compound & system & method & remark & result \\
\hline
amorphous In-Ga-Zn oxide (In:Ga:Zn = 1:1:2) & O atom (neighbours Zn at 2.05 Å (which has 4 O), In at 2.18 Å (6 O), In at 2.21 Å (5 O), In at 2.29 Å (5 O); 2.87 Å from the defect) at an O vacancy holding one H (charge +1; as H on metal; the missing O was bonded to 1 In, 1 Ga and 2 Zn; nearest metals Zn at 1.9 Å, Ga at 1.9 Å, In at 2.2 Å, Zn at 2.4 Å and In at 3.4 Å) & r2SCAN & such values missed their lab check; a learned potential made the glass & nuclear quadrupole coupling constant C_Q of ¹⁷O -2.51 MHz; ηQ 0.81 \\
InGaZnO₄ in a low-density amorphous state at 4.75 g/cm³ & O atom (bonded to 1 In and 2 Zn; 3.47 Å from the defect) at an O vacancy holding two H (charge 0; as two H on metals; the missing O was bonded to 2 In, 1 Ga and 1 Zn; nearest metals In at 2.0 Å, Ga at 2.3 Å, In at 2.5 Å, Zn at 2.5 Å and Zn at 3.4 Å) & LAK on r²SCAN geometries & such values missed their lab check; a learned potential made the glass & nuclear quadrupole coupling constant C_Q of ¹⁷O 5.54 MHz \\
amorphous In-Zn-O with In:Zn = 1:1 & O atom (of a hydroxyl; neighbours Zn at 1.97 Å (which has 4 O), Zn at 2.06 Å (4 O), Zn at 2.46 Å (5 O); H at 1.024 Å; 1.02 Å from the defect) at interstitial H (charge +1; as a hydroxyl; nearest metals Zn at 2.2 Å, Zn at 2.3 Å, In at 2.4 Å, Zn at 2.8 Å and In at 2.9 Å) & HSE06 on r²SCAN geometries & such values missed their lab check; a learned potential made the glass & nuclear quadrupole coupling constant C_Q of ¹⁷O 3.15 MHz; ηQ 0.60 \\
amorphous In-Zn-O with In:Zn = 2:1 & O atom (bonded to 4 In; 3.46 Å from the defect) at an O vacancy holding one H (charge +1; as H on metal; the missing O was bonded to 3 In; nearest metals In at 2.0 Å, In at 2.1 Å, In at 2.8 Å, In at 3.3 Å and In at 3.7 Å) & r2SCAN & such values missed their lab check; a learned potential made the glass & nuclear quadrupole coupling constant C_Q of ¹⁷O -2.13 MHz; ηQ 0.39 \\